First-principles data

Task: estimate the HSE06+SOC result for monoclinic NaZr2TiF11 in C2/m, #12.
Answer: computed largest E_g near the Fermi energy 6.652 eV, computed energy gap between occupied and unoccupied states 1.436 eV, maximum atom-resolved spin moment 1.671 μB and magnitude of the largest atomic orbital magnetic moment 0.085 μB